Calculated properties

compound, functional, activation barrier relative to the adsorbed reactant [eV]
the reaction CH3CHCH* → CH3CCH* + H* on Al-terminated D023-ZrAl3(110), RPBE//rev-vdW-DF2, 1.34